First-principles data

formula & symmetry & system & theory & remark & result \\
\hline
AlN & - & $\mathrm{C_{Al}}$, charge -2, spin 1/2, about Cs symmetry, nucleus: Al with 4 N at 1.86 to 1.90 Å, 2.95 Å from the atom with the most spin, mean of 2 alike & r²SCAN on HSE06 geometries & this charge is never the stable one & quadrupole coupling eQVzz/h of ²⁷Al -2.20 MHz; net spin on the atom (in its Voronoi cell) 0.011 electrons \\
α-Al2O3 & R-3c & C on O's site next to a vacancy of O, charge -1, spin 1/2, about C1 symmetry, nucleus: Al with 4 O at 1.82 to 2.04 Å and 1 C at 1.88 Å, 3.63 Å from the atom with the most spin & HSE & - & quadrupole coupling eQVzz/h of ²⁷Al -17.8 MHz; field-gradient asymmetry η 0.29; net spin on the atom (in its Voronoi cell) 0.029 electrons; net s spin on the atom (in its PAW sphere) -0.002 electrons; net p spin on the atom (in its PAW sphere) 0.004 electrons; net d spin on the atom (in its PAW sphere) 0.006 electrons \\